## LaS4Tl2Y (P2/m, #10), (001) biaxial strain, ε_∥ = +2.4%, ε_⊥ = 0
r2SCAN meta-GGA results
remark: without LO-TO splitting
top optical phonon: 255 cm-1

## AgSnP (R3m)
SOGGA results
remark: without LO-TO splitting
top optical phonon: 394 cm-1

## CrHfWN3 (P3m1)
HSE06 hybrid DFT results
remark: without LO-TO splitting
top optical phonon: 663 cm-1

## NiPtTiZn (I-4m2, #119)
MACE-MPA-0 (machine-learned potential) results
remark: without LO-TO splitting
top optical phonon: 237 cm-1

## AgCo2Ni3 (P4/mmm, #123), (001) biaxial strain, ε_∥ = +1.5%, ε_⊥ = 0
r2SCAN meta-GGA results
remark: without LO-TO splitting
top optical phonon: 259 cm-1

## Li2NaS4Ta (P-42m, #111), (001) biaxial strain, ε_∥ = +4.5%, ε_⊥ = 0
r2SCAN meta-GGA results
remark: without LO-TO splitting
top optical phonon: 440 cm-1

## AgAlPdPt (I4/mmm, #139), using the PdPtAgGa cell parameters
SevenNet-0 (machine-learned potential) results
remark: without LO-TO splitting
top optical phonon: 351 cm-1

## Ga2GdIr2 (I4/mmm, #139), [001] axis strained uniaxially by +2%
r2SCAN meta-GGA results
remark: without LO-TO splitting
top optical phonon: 253 cm-1